Q: What does r²SCAN give for the (010) surface of Ba3F8 (Cm) (ending in half a plane of BaF2 over F, from the bulk band edges)?
A: The electron affinity is 5.71 eV.

Q: What does r2SCAN+U give for the (001) surface of SrNiRuO6 (C2) (ending in half a plane of Sr over 3 O, from the bulk band edges)?
A: The electron affinity is 3.21 eV.

Q: What does r2SCAN+U give for the (11-1) surface of NaCrSi2O6 (C2/c) (ending in NaO over SiO, from the bulk band edges)?
A: The electron affinity is 3.42 eV.

Q: What does HSE06 give for the (010) surface of KDy(SO4)2·H2O (P21/c) (ending in OH over OH and O, from the bulk band edges) (remark: 4f levels left out)?
A: The electron affinity is 1.21 eV.